DFT results

WC run on orthorhombic MoPd₂ [Immm] finished: DOS near E_F (about ±0.2 eV) = 0.688 states/eV per atom, avg. Fermi velocity v_F = 4.580 10⁵ m/s
AM05 run on cubic YRu [Pm3̄m], -2.25% axial strain in the [111] direction finished: DOS near E_F (about ±0.2 eV) = 0.895 states/eV per atom, avg. Fermi velocity v_F = 5.331 10⁵ m/s, strain-induced change in total energy = 2.939 meV/atom, uniaxial stress (tension positive) = -2.411 GPa
BEEF-vdW run on monoclinic RbCo₃O₆ [C2/m], (010)-plane biaxial strain: +2%, cell clamped out of plane finished: DOS near E_F (about ±0.2 eV) = 0.658 states/eV per atom, DOS spin polarization near E_F = -91.16 %, maximum local spin moment = 0.536 μB
r²SCAN run on CeRu2P2 [I4/mmm] finished: DOS near E_F (about ±0.2 eV) = 0.825 states/eV per atom